Computed values

When an O atom (bonded to 1 Ga and 2 Zn; 3.48 Å from the defect) at interstitial H (charge -1; as a hydroxyl; nearest metals Zn at 2.4 Å, Zn at 2.5 Å, In at 2.7 Å, In at 2.8 Å and Ga at 3.2 Å) in amorphous InGaZnO4 (cooled at 270 K/ps) is calculated with r2SCAN meta-GGA (remark: not checked against measurements; a learned potential made the glass; metals trap two of the electrons, and in HSE06 such forms are almost never as stable as charge +1; without the cell's charged background, about 0.2 eV higher per unit of positive charge; with the core hole its sign may differ), the O 1s BE shift (initial state only) vs. mean O BE of the defect-free film is -0.47 eV and the initial-state O 1s core-level binding energy shift relative to the same atom in the defect-free structure is -0.64 eV. When an O atom (bonded to 3 Ga; 2.71 Å from the defect) at an O vacancy holding two H (charge 0; as two H on metals; the missing O was bonded to 3 Ga; nearest metals Ga at 1.6 Å, Ga at 1.8 Å, Ga at 2.7 Å, Ga at 2.8 Å and Ga at 3.4 Å) in amorphous-phase Ga2O3 is calculated with r2SCAN meta-GGA (remark: not checked against measurements; a learned potential made the glass; with the core hole its sign may differ), the O 1s BE shift (initial state only) vs. mean O BE of the defect-free film is -0.04 eV and the initial-state O 1s core-level binding energy shift relative to the same atom in the defect-free structure is -0.17 eV. We ran r2SCAN meta-GGA on an O atom (bonded to 4 Zn; 2.76 Å from the defect) at an O vacancy holding two H (charge +2; as one H on metal and a hydroxyl; the missing O was bonded to 1 In and 3 Zn; nearest metals Zn at 1.8 Å, In at 2.0 Å, Zn at 2.4 Å, Zn at 2.4 Å and In at 3.6 Å) in a-In–Ga–Zn–O with cation ratio In:Ga:Zn = 5:1:6 (remark: not checked against measurements; a learned potential made the glass; includes a lasting rearrangement of the glass; without the cell's charged background, about 0.2 eV higher per unit of positive charge; with the core hole its sign may differ) and found that its O 1s BE shift (initial state only) vs. mean O BE of the defect-free film is 0.13 eV and its initial-state O 1s core-level binding energy shift relative to the same atom in the defect-free structure is -0.09 eV. When an O atom (bonded to 1 In and 2 Ga; 3.56 Å from the defect) at an O vacancy holding one H (charge -1; as H on metal; the missing O was bonded to 3 In; nearest metals In at 1.7 Å, In at 2.1 Å, In at 2.3 Å, Ga at 3.0 Å and Zn at 3.1 Å) in amorphous In-Ga-Zn oxide (In:Ga:Zn = 4:2:3) is calculated with r2SCAN meta-GGA (remark: not checked against measurements; a learned potential made the glass; it may ionize in a larger cell; metals trap two of the electrons, and in HSE06 such forms are almost never as stable as charge +1; without the cell's charged background, about 0.2 eV higher per unit of positive charge; with the core hole its sign may differ), the O 1s BE shift (initial state only) vs. mean O BE of the defect-free film is 0.17 eV and the initial-state O 1s core-level binding energy shift relative to the same atom in the defect-free structure is -0.05 eV. We ran r2SCAN meta-GGA on an O atom (bonded to 1 In and 3 Zn; 2.44 Å from the defect) at interstitial H (charge -1; as a hydroxyl; nearest metals Zn at 2.4 Å, Zn at 2.4 Å, Zn at 2.6 Å, Zn at 2.8 Å and Zn at 2.9 Å) in amorphous indium zinc oxide with an atomic In:Zn ratio of 1:5 (remark: not checked against measurements; a learned potential made the glass; it may ionize in a larger cell; metals trap two of the electrons, and in HSE06 such forms are almost never as stable as charge +1; includes a lasting rearrangement of the glass; without the cell's charged background, about 0.2 eV higher per unit of positive charge; with the core hole its sign may differ) and found that its O 1s BE shift (initial state only) vs. mean O BE of the defect-free film is -0.10 eV and its initial-state O 1s core-level binding energy shift relative to the same atom in the defect-free structure is 0.10 eV. We ran r2SCAN meta-GGA on an O atom (bonded to 2 In and 1 Ga; 2.73 Å from the defect) at interstitial H (charge +1; as a hydroxyl; nearest metals In at 2.7 Å, In at 2.7 Å, Ga at 2.8 Å, In at 2.8 Å and In at 2.9 Å) in amorphous indium gallium oxide with an atomic In:Ga ratio of 1:1 (remark: not checked against measurements; a learned potential made the glass; includes a lasting rearrangement of the glass; without the cell's charged background, about 0.2 eV higher per unit of positive charge; with the core hole its sign may differ) and found that its O 1s BE shift (initial state only) vs. mean O BE of the defect-free film is 0.01 eV and its initial-state O 1s core-level binding energy shift relative to the same atom in the defect-free structure is 0.15 eV. We ran r2SCAN meta-GGA on an O atom (bonded to 3 In and 1 Zn; 3.91 Å from the defect) at interstitial H (charge -1; as H on metal; nearest metals In at 1.8 Å, Ga at 2.2 Å, Ga at 2.7 Å, Zn at 3.1 Å and In at 3.1 Å) in a-In–Ga–Zn–O with cation ratio In:Ga:Zn = 1:2:1 (remark: not checked against measurements; a learned potential made the glass; usually not the lowest form at this charge; without the cell's charged background, about 0.2 eV higher per unit of positive charge; with the core hole its sign may differ) and found that its O 1s BE shift (initial state only) vs. mean O BE of the defect-free film is 0.21 eV and its initial-state O 1s core-level binding energy shift relative to the same atom in the defect-free structure is -0.05 eV. When an O atom (bonded to 3 In; 3.43 Å from the defect) at an O vacancy (charge 0; the missing O was bonded to 3 In and 1 Ga; nearest metals In at 1.7 Å, Ga at 1.7 Å, In at 2.6 Å, In at 2.8 Å and In at 3.5 Å) in amorphous In-Ga-Zn oxide (In:Ga:Zn = 3:1:1) is calculated with r2SCAN meta-GGA (remark: not checked against measurements; a learned potential made the glass; with the core hole its sign may differ), the O 1s BE shift (initial state only) vs. mean O BE of the defect-free film is -0.18 eV and the initial-state O 1s core-level binding energy shift relative to the same atom in the defect-free structure is 0.10 eV. We ran r2SCAN meta-GGA on an O atom (bonded to 1 Ga and 3 Zn; 2.87 Å from the defect) at an O vacancy holding two H (charge +2; as one H on metal and a hydroxyl; the missing O was bonded to 2 Ga and 1 Zn; nearest metals Ga at 1.8 Å, Zn at 1.9 Å, Ga at 2.0 Å, Ga at 3.2 Å and Ga at 3.4 Å) in a-In–Ga–Zn–O with cation ratio In:Ga:Zn = 1:1:4 (remark: not checked against measurements; a learned potential made the glass; without the cell's charged background, about 0.2 eV higher per unit of positive charge; with the core hole its sign may differ) and found that its O 1s BE shift (initial state only) vs. mean O BE of the defect-free film is 0.19 eV and its initial-state O 1s core-level binding energy shift relative to the same atom in the defect-free structure is 0.28 eV. When an O atom (bonded to 3 In; 3.14 Å from the defect) at an O vacancy (charge +2; the missing O was bonded to 3 In and 1 Zn; nearest metals Zn at 2.3 Å, In at 2.3 Å, In at 2.4 Å, In at 2.7 Å and Zn at 3.1 Å) in a-In–Ga–Zn–O with cation ratio In:Ga:Zn = 10:1:1 is calculated with r2SCAN meta-GGA (remark: not checked against measurements; a learned potential made the glass; without the cell's charged background, about 0.2 eV higher per unit of positive charge; with the core hole its sign may differ), the O 1s BE shift (initial state only) vs. mean O BE of the defect-free film is 0.26 eV and the initial-state O 1s core-level binding energy shift relative to the same atom in the defect-free structure is 0.24 eV. When an O atom (bonded to 1 In and 2 Ga; 2.96 Å from the defect) at an O vacancy (charge 0; the missing O was bonded to 1 In and 2 Ga; nearest metals Ga at 1.6 Å, Ga at 1.6 Å, In at 2.7 Å, Ga at 3.2 Å and Zn at 3.3 Å) in amorphous In-Ga-Zn oxide (In:Ga:Zn = 2:1:2) is calculated with r2SCAN meta-GGA (remark: not checked against measurements; a learned potential made the glass; with the core hole its sign may differ), the O 1s BE shift (initial state only) vs. mean O BE of the defect-free film is -0.41 eV and the initial-state O 1s core-level binding energy shift relative to the same atom in the defect-free structure is -0.15 eV. When an O atom (bonded to 2 In and 2 Zn; 3.42 Å from the defect) at an O vacancy holding one H (charge -1; as H on metal; the missing O was bonded to 1 In and 3 Zn; nearest metals Zn at 1.5 Å, Zn at 2.0 Å, Zn at 2.1 Å, In at 2.1 Å and In at 3.5 Å) in amorphous indium zinc oxide with an atomic In:Zn ratio of 1:3 is calculated with r2SCAN meta-GGA (remark: not checked against measurements; a learned potential made the glass; it may ionize in a larger cell; metals trap two of the electrons, and in HSE06 such forms are almost never as stable as charge +1; without the cell's charged background, about 0.2 eV higher per unit of positive charge; with the core hole its sign may differ), the O 1s BE shift (initial state only) vs. mean O BE of the defect-free film is 0.21 eV and the initial-state O 1s core-level binding energy shift relative to the same atom in the defect-free structure is -0.11 eV.